First-principles data

HSE06 hybrid DFT gives a Li atom occupying an Al lattice site (Li_Al) (site 1 of 3) in ZrGa2-type TiAl₂ (1 out of 24) an average DOS within approximately ±0.4 eV of the Fermi level of 0.370 states/eV per atom.

HSE06 hybrid DFT predicts that a neutral Ga-on-Y antisite (Ga_Y) (6-fold site) in Y₄GaN₃ (space group P6₃/mmc) (supercell of 48 atoms) has an average DOS within approximately ±0.4 eV of the Fermi level of 0.197 states/eV per atom.

vdW-DF3-opt1 predicts that a Zr atom occupying a Ta lattice site (Zr_Ta) in TiTaCo₂Al₄ (space group P4mm) (1 out of 4) has an average DOS within approximately ±0.4 eV of the Fermi level of 0.745 states/eV per atom.

r2SCAN meta-GGA gives a neutral Co-on-Zr antisite (Co_Zr) in Zr₃Ti₃CoSe₂ (space group P31m) (supercell of 27 atoms) an average DOS within approximately ±0.4 eV of the Fermi level of 0.788 states/eV per atom.

r²SCAN+SOC predicts that an In atom occupying a Bi lattice site (In_Bi) in Y₂BiO₂ (space group I4/mmm) (dopant: In, 20%) has an average DOS within approximately ±0.4 eV of the Fermi level of 0.213 states/eV per atom.

r2SCAN meta-GGA gives a Cd atom occupying a Ga lattice site (Cd_Ga) (site 2 of 3) in Ca₂Ir₃ZnGa₄ (space group P4̄m2) (1 out of 16) an average DOS within approximately ±0.4 eV of the Fermi level of 0.426 states/eV per atom.

AM05 predicts that Pd₄Ag₂Au (space group C2) has an average DOS within approximately ±0.4 eV of the Fermi level of 1.003 states/eV per atom.

r²SCAN+rVV10 predicts that a Ge atom occupying an O lattice site (Ge_O) in tetragonal rutile VO₂ (1 out of 16) has an average DOS within approximately ±0.4 eV of the Fermi level of 0.302 states/eV per atom, a spin polarization ratio near the Fermi energy of 99.94 %, a total spin magnetic moment of the cell of 12 Bohr magnetons and a maximum spin magnetic moment on a single atom of 1.413 Bohr magnetons.

HSE06 hybrid DFT predicts that Ta₂RuPt (space group I4/mmm) has an average DOS within approximately ±0.4 eV of the Fermi level of 0.584 states/eV per atom.

HSE06+D3(BJ) gives Bi substituting for Se (next to 2 Ti and 1 Zr) in ZrTiSe4 (space group P2/m) (12.5% Bi) an average DOS within approximately ±0.4 eV of the Fermi level of 0.296 states/eV per atom.

r2SCAN meta-GGA gives a neutral vacant Cu site (Va_Cu) (14-fold site) in CaCu₆As₂ (space group P4/mmm) (supercell of 36 atoms) an average DOS within approximately ±0.4 eV of the Fermi level of 0.323 states/eV per atom.

vdW-DF2 predicts that a neutral C interstitial defect (Cᵢ) in In₅Te₆ (space group C2/m) (supercell of 33 atoms) has an average DOS within approximately ±0.4 eV of the Fermi level of 0.289 states/eV per atom.

r2SCAN meta-GGA gives Sc substituting for Gd (18-fold site) in Gd2Ni12As7 (space group P-6) (1 in 4) an average DOS within approximately ±0.4 eV of the Fermi level of 0.567 states/eV per atom, a spin polarization ratio near the Fermi energy of -3.04 %, a total spin magnetic moment of the cell of 21.57 Bohr magnetons and a maximum spin magnetic moment on a single atom of 7.093 Bohr magnetons.

DFT-LDA predicts that a Sb atom occupying a S lattice site (Sb_S) (next to 2 Sn and 1 Zr) in ZrTiSn₂S₈ (space group P2/m) (1 out of 16) has an average DOS within approximately ±0.4 eV of the Fermi level of 0.245 states/eV per atom.

r²SCAN+D3(BJ)-ATM+SOC predicts that a Br atom occupying a Te lattice site (Br_Te) (site 2 of 2) in In₄SbTe₃ (space group I4/mmm) (1 out of 12) has an average DOS within approximately ±0.4 eV of the Fermi level of 0.348 states/eV per atom.

r²SCAN+SOC gives a neutral In vacancy in Mg2NbIn (space group P4/mmm) (32-atom cell) an average DOS within approximately ±0.4 eV of the Fermi level of 0.442 states/eV per atom.

DFT (PBEsol) predicts that Zr₃TiCo₄Ge₄ (space group Cm) has an average DOS within approximately ±0.4 eV of the Fermi level of 0.818 states/eV per atom and a ΔH_mix relative to TiCoGe (P63mc) and ZrCoGe (P63mc) of 5.782 meV atom⁻¹.

DFT (PBEsol) gives a Zn atom occupying a Co lattice site (Zn_Co) in FeCo₂Ga (space group Fm3̄m) (dopant: Zn, 6.25%) an average DOS within approximately ±0.4 eV of the Fermi level of 0.534 states/eV per atom, a spin polarization ratio near the Fermi energy of -20.09 %, a total spin magnetic moment of the cell of 38.88 Bohr magnetons and a maximum spin magnetic moment on a single atom of 2.769 Bohr magnetons.

DFT-LDA gives A15 Nb₃Ga (space group Pm3̄n) an average DOS within approximately ±0.4 eV of the Fermi level of 1.303 states/eV per atom.

r2SCAN meta-GGA predicts that ScZn₂Ga₂ (space group I4/mmm) has an average DOS within approximately ±0.4 eV of the Fermi level of 0.237 states/eV per atom.

HSEsol gives a neutral Nb-on-Zn antisite (Nb_Zn) in Nb₄ZnC₂P (space group P6̄m2) (supercell of 32 atoms) an average DOS within approximately ±0.4 eV of the Fermi level of 0.294 states/eV per atom.

r2SCAN meta-GGA predicts that a Pd atom occupying a Cu lattice site (Pd_Cu) in CaCu₂O₃ (space group Pmmn) (1 out of 16) has an average DOS within approximately ±0.4 eV of the Fermi level of 0.272 states/eV per atom.

DFT (PBEsol) predicts that MnNiFe6Co6 (space group Amm2) has an average DOS within approximately ±0.4 eV of the Fermi level of 1.037 states/eV per atom, a spin polarization ratio near the Fermi energy of -44.67 %, a maximum spin magnetic moment on a single atom of 2.942 Bohr magnetons and a ΔH_mix relative to MnFe₃Co₃ (Fmm2) and NiFe₃Co₃ (Fmm2) of 1.784 meV atom⁻¹.

vdW-DF3-opt2 predicts that a Ge atom occupying a Si lattice site (Ge_Si) (3-fold site) in Hf₃Ni₂Si₄ (space group C2/m) (1 out of 12) has an average DOS within approximately ±0.4 eV of the Fermi level of 0.382 states/eV per atom.